Crystal, System, Method, Remark, Result
H2 on the Si/Ti-terminated (0001) surface of Ti5Si3, -, optB88-vdW//rev-vdW-DF2, the same calculation in rev-vdW-DF2 missed its lab check; the program warned about an electronic state, E_ads (negative if bound) -0.36 eV
surface-bound SiCl3CH3 on silicon-terminated TaSi2(10-12), -, optB88-vdW//rev-vdW-DF2, the same calculation in rev-vdW-DF2 missed its lab check, "E_ads (negative if bound) -0.54 eV; formation energy relative to CH4(g), SiH4(g), HCl(g) and H2(g) -3.00 eV"
HCHO adsorbed on α-cristobalite SiO2(101) with 4.9 single silanols per nm², "coverage 0.61 per nm², intact", r2SCAN+rVV10, "this method missed its lab check; at best metastable, as a reacted form is lower in r2SCAN+rVV10", adsorption energy E_ads (negative = exothermic) -0.58 eV
"adsorption structure of WOCl4 on bare, non-hydroxylated α-Al2O3(0001)", 0.73 intact molecules per nm², ωB97M-V//r2SCAN+rVV10, "not checked against measurements; partly dissociated, with a bond stretched by over 18%; at best metastable, as a reacted form is lower in r2SCAN+rVV10; a bond of the surface opens", adsorption energy E_ads (negative = exothermic) -2.93 eV
"HfCl4 adsorbate on hydroxylated monoclinic HfO2(-111) with surface densities of 2.3 nm⁻² terminal OH, 2.3 nm⁻² bridging OH and 2.3 nm⁻² H2O", 0.76 intact molecules per nm², RPA+rSE@PBEsol//r2SCAN+rVV10, not checked against measurements; a bond of the surface opens, adsorption energy E_ads (negative = exothermic) -2.86 eV
"AlCl3 adsorbed on bare Ge(111), with adatoms and rest atoms (2×2)", 0.60 intact molecules per nm², r2SCAN+rVV10, "this method missed its lab check; counts from the monomer, though the vapour can be largely dimers", adsorption energy E_ads (negative = exothermic) -1.65 eV
AlCl3 adsorbed on bare MgO(100), "coverage 0.71 per nm², intact", r2SCAN+rVV10, "not checked against measurements; counts from the monomer, though the vapour can be largely dimers", adsorption energy E_ads (negative = exothermic) -2.90 eV
HCl on a hydroxylated hexagonal La2O3(0001) slab with 10.0 surface OH per nm², 0.83 intact molecules per nm², HSE06-D3//r2SCAN+rVV10, "not checked against measurements; one of several forms of this termination; the surface is metastable, as it has a lower form; at best metastable, as a reacted form is lower in r2SCAN+rVV10", adsorption energy E_ads (negative = exothermic) -0.22 eV
"NH3 adsorbed on zinc-blende ZnS(110), with one H2S for each top Zn, a third of them split into SH and H", 0.82 intact molecules per nm², RPBE-D3//r2SCAN+rVV10, "not checked against measurements; the surface is metastable, as it has a lower form; at best metastable, as a reacted form is lower in r2SCAN+rVV10", adsorption energy E_ads (negative = exothermic) -0.47 eV
RuO2 adsorbed on Ru(10-11), -, r2SCAN+rVV10//rev-vdW-DF2, the same calculation in rev-vdW-DF2 missed its lab check, E_ads (negative if bound) -6.80 eV; formation energy referenced to solid Ru and gas-phase H2O and H2 -0.30 eV
SiMe3(NMe2) adsorbed on bare GaAs(110), 0.74 intact molecules per nm², r2SCAN+rVV10, this method missed its lab check, adsorption energy E_ads (negative = exothermic) -1.06 eV
AlH(CH3)2 adsorbed on Al-terminated θ-CuAl2(001), -, rev-vdW-DF2, this method missed its lab check, E_ads (negative if bound) -1.53 eV; formation energy referenced to solid Al and gas-phase CH4 and H2 0.26 eV
adsorbed IrF6 on Ir(111) with preadsorbed Al at 11.6 atoms/nm², slab area 1.03 × 10⁻¹⁴ cm² per cell, optB88-vdW//rev-vdW-DF2, the same calculation in rev-vdW-DF2 missed its lab check on clean surfaces; the surface itself rearranges; an adsorbed state may be short-lived; it may split as it lands; the search may have missed a lower arrangement of the layer, E_ads (negative if bound) -7.23 eV
"Ti(OiPr)4 adsorbed on hydroxylated monoclinic ZrO2(-111), with 4.5 bridging OH per nm²", 0.56 intact molecules per nm², HSE06-D3//r2SCAN+rVV10, not checked against measurements; a bond of the surface opens, adsorption energy E_ads (negative = exothermic) -3.46 eV
"atomic H adsorbed on Si(110), with one H on each top Si atom", adsorbate surface density 0.80 × 10¹⁸ m⁻², r2SCAN+rVV10, "not checked against measurements; at best metastable, as a reacted form is lower in r2SCAN+rVV10; a bond of the surface opens", adsorption energy E_ads (negative = exothermic) -0.95 eV; adsorption energy using one-half the total energy of free H2 as the zero 1.38 eV
SiCl2 adsorbate on a clean TiSi2(001) substrate (C54 phase), 0.64 intact molecules per nm², optB88-vdW, "not checked against measurements; the thin slab distorts; the surface is metastable, as it has a lower form; at best metastable, as a reacted form is lower in r2SCAN+rVV10", adsorption energy E_ads (negative = exothermic) -2.77 eV
SiMe3F adsorbed on β-Si3N4(0001) with 6.0 NH2 and 6.0 NH per nm², "coverage 0.67 per nm², intact", rev-vdW-DF2//r2SCAN+rVV10, not checked against measurements, adsorption energy E_ads (negative = exothermic) -0.37 eV
"SiH4 adsorbed on GaN(0001), with H on three in four of the top Ga atoms", "coverage 0.95 per nm², intact", rev-vdW-DF2//r2SCAN+rVV10, not checked against measurements; the slab has an unscreened polarization field, adsorption energy E_ads (negative = exothermic) -0.54 eV
AlF3 on the Al/Co-terminated (110) surface of CoAl, -, r2SCAN+rVV10//rev-vdW-DF2, the same calculation in rev-vdW-DF2 missed its lab check; the slab's lower magnetic state isn't used, E_ads (negative if bound) -2.05 eV; formation energy referenced to solid Al and gas-phase HF and H2 -5.84 eV
CO on freestanding 1L-MoS2, 0.72 intact molecules per nm², rev-vdW-DF2//r2SCAN+rVV10, not checked against measurements, adsorption energy E_ads (negative = exothermic) -0.10 eV
CH2CHCCH/Mo(111) adsorption system, -, r2SCAN+rVV10//rev-vdW-DF2, the same calculation in rev-vdW-DF2 missed its lab check, E_ads (negative if bound) -4.53 eV; energy of formation from CH4(g) and H2(g) 3.10 eV
surface-bound Al(C2H5)2I on aluminum-terminated Al3Ta(110), -, rev-vdW-DF2, "this method missed its lab check; some starts fell apart, so it may be short-lived", "E_ads (negative if bound) -1.79 eV; formation energy taking Al(s), CH4(g), HI(g) and H2(g) as the reference states 0.04 eV"
SiH4/a-InGaZnO4 with 6.9 surface OH groups per nm², 0.86 intact molecules per nm², rev-vdW-DF2//r2SCAN+rVV10, "not checked against measurements; one small patch, and a learned potential made the glass; the surface is metastable, as it has a lower form", adsorption energy E_ads (negative = exothermic) -0.31 eV
"InMe3 adsorbed on chlorinated rutile TiO2(110), with 2.6 terminal Cl and 2.6 bridging Cl per nm²", 0.87 intact molecules per nm², rev-vdW-DF2//r2SCAN+rVV10, "not checked against measurements; partly dissociated, with a bond stretched by over 18%; depends on the slab's thickness; at best metastable, as a reacted form is lower in r2SCAN+rVV10", adsorption energy E_ads (negative = exothermic) -1.08 eV
"acetic acid adsorbed on TiN(111), with a full layer of O in the places of the next N, and H on one O in three", "coverage 1.08 per nm², intact", r2SCAN+rVV10, not checked against measurements; an idealized termination, adsorption energy E_ads (negative = exothermic) -0.97 eV
surface-bound CH2CNH on silicon-terminated CoSi2(111), -, rev-vdW-DF2, this method missed its lab check, "E_ads (negative if bound) -2.21 eV; formation energy referenced to gas-phase CH4, NH3 and H2 2.09 eV"
BHCl2 adsorbed on Cu(111), -, r2SCAN+rVV10//rev-vdW-DF2, the same calculation in rev-vdW-DF2 missed its lab check, "E_ads (negative if bound) -1.06 eV; formation energy referenced to gas-phase HCl, BH3 and H2 -2.84 eV"
CH3I/W(110) adsorption system, -, rev-vdW-DF2, this method missed its lab check, "E_ads (negative if bound) -1.23 eV; formation energy referenced to gas-phase CH4, HI and H2 -0.58 eV"
HF adsorbed on Co(0001), -, rev-vdW-DF2, this method missed its lab check, E_ads (negative if bound) -0.17 eV
CH3OH/Rh(211) adsorption system, -, RPBE//rev-vdW-DF2, the same calculation in rev-vdW-DF2 missed its lab check, "E_ads (negative if bound) -0.20 eV; formation energy referenced to gas-phase CH4, H2O and H2 1.08 eV"
surface-bound CH3NH2 on aluminum-terminated Al3Ti(110), -, r2SCAN+rVV10//rev-vdW-DF2, the same calculation in rev-vdW-DF2 missed its lab check, "E_ads (negative if bound) -1.14 eV; formation energy referenced to gas-phase CH4, NH3 and H2 0.00 eV"
GeH4 adsorbed on the clean AlN(10-10) surface, 1.08 intact molecules per nm², HSE06-D3//r2SCAN+rVV10, "not checked against measurements; at best metastable, as a reacted form is lower in r2SCAN+rVV10", adsorption energy E_ads (negative = exothermic) -0.70 eV